Formula, Space group, System, Functional, Remark, Result
4H-SiC, P63mc, "Nb on Si's site, in its lowest form at each charge", DD-r2SCAN, not checked against measurements, "algebraically smallest eigenvalue of P_ij, the elastic dipole tensor, in the 0 charge state (positive if the crystal expands) 7.3 eV; intermediate principal elastic dipole component, charge 0 (sign convention: positive = expansive) 13.6 eV; highest principal component of the elastic dipole tensor, P_max (charge state 0, positive for expansion of the host) 17.2 eV"
monoclinic hafnium oxide, -, "Ba–Sr defect pair (Ba_Hf–Sr_Hf), minimum-energy configuration at every charge state", r2SCAN meta-GGA, not checked against measurements, "P_min (q = -2, E_F at VBM), lowest principal value of the elastic dipole tensor P_ij (P > 0 for expansion) 25.2 eV; middle eigenvalue of the elastic dipole tensor, charge state -2, E_F at the valence band maximum (positive for lattice expansion) 36.2 eV; P_1 in the -2 charge state for E_F = E_v (elastic dipole principal values ordered P_1 ≥ P_2 ≥ P_3, positive for dilatation of the crystal) 58.1 eV"
gallium nitride, -, "P–Li defect pair (P_N–Li_i), minimum-energy configuration at every charge state", r2SCAN meta-GGA, not checked against measurements, "P_min (q = +1, E_F at VBM), lowest principal value of the elastic dipole tensor P_ij (P > 0 for expansion) 22.2 eV; middle eigenvalue of the elastic dipole tensor, charge state +1, E_F at the valence band maximum (positive for lattice expansion) 24.0 eV; P_1 in the +1 charge state for E_F = E_v (elastic dipole principal values ordered P_1 ≥ P_2 ≥ P_3, positive for dilatation of the crystal) 24.8 eV"
theta-alumina, No. 12, "S–vacancy defect pair (S_O–V_O), ground-state configuration along the migration path", DD-r2SCAN, not checked against measurements, "algebraically smallest eigenvalue of P_ij, the elastic dipole tensor, in the 0 charge state (positive if the crystal expands) 6.9 eV; intermediate principal elastic dipole component, charge 0 (sign convention: positive = expansive) 7.5 eV; highest principal component of the elastic dipole tensor, P_max (charge state 0, positive for expansion of the host) 21.9 eV"